PBE+D3(BJ) run on Mo₄Se₅Te₃ (space group Pm), -1.5% biaxial strain in the (001) plane finished: lowest optical phonon at the zone centre (negative if imaginary) = 29.92 cm⁻¹
DFT-PBE run on ZnSn₂O₃ (space group Immm) finished: volume = 16.1 Å³/atom
DFT-PBE run on Pt4GeSi3 (space group R3), on the lattice of Co4GeSi3 finished: density of states within about 0.2 eV of the Fermi level = 0.248 states/eV per atom
DFT-PBEsol run on MoTaN₂ (space group P-3m1), -1.6% biaxial strain in the (10-10) plane finished: lattice constant c = 5.639 Å, density = 12.68 g/cm³, mean distance to the nearest neighbour = 2.164 Å, shortest distance from Ta to its first shell of neighbours = 2.179 Å, longest distance from Ta to its first shell of neighbours = 2.183 Å, strain normal to the (10-10) plane = 1.320 %
DFT (r2SCAN) run on LiScO2 (space group P63/mmc) finished: volume = 12.5 Å³/atom
MACE-MPA-0 (machine-learned potential) run on SnRuSr₂O₆ (space group C2/m), +2% biaxial strain in the (100) plane, other dimensions held finished: energy relative to the unstrained cell = 10.41 meV/atom, mean in-plane stress, positive in tension = 5.959 GPa
DFT-PBEsol run on Co₄Mn (space group R-3m) (remark: doubtful) finished: calculated band gap = 0.00 eV
DFT-PBEsol run on In₃PAsSb (space group Cm) finished: volume = 29.8 Å³/atom